monoclinic Si(SO4)2 in #14, carriers: electrons by HSE06 with spin-orbit coupling where it matters, at 300 K => electron density-of-states effective mass (HSE06) 0.60 m0
trigonal MgAl4O2N4H2 in #164 by r2SCAN+rVV10 => density 2.92 g/cm3, cohesion energy 5.33 eV atom⁻¹
rhombohedral Mg2TiSnO6 in #146 by DFT (r2SCAN) => net magnetic moment μ 0.00 μB per atom
orthorhombic Sr3RhZn2 in #62 by r2SCAN+rVV10 => density 4.65 g/cm3, energy above the convex hull of competing phases -1 meV atom⁻¹, cohesion energy 2.79 eV atom⁻¹, N(E_F) 0.56 per eV per atom